DFT results

monoclinic HfO₂, nitrogen incorporated on the oxygen sublattice next to the oxygen vacancy, charge 0, spin 1/2, on the O site with 4 Hf at a mean 2.20 Å and the O site with 3 Hf at a mean 2.08 Å, about C1 symmetry, nucleus: Hf with 5 O at 2.05 to 2.25 Å and 1 N at 2.08 Å, 3.44 Å from the atom with the most spin by PBEsol on HSE06 geometries (remark: hardly checked against measurements for such a metal; the orbital term is left out, and may be large; the isotropic part lacks core polarization) -> A_iso(¹⁷⁷Hf) 46.0 MHz, axial hyperfine constant b of hafnium-177 with A∥ = a + 2b 7.58 MHz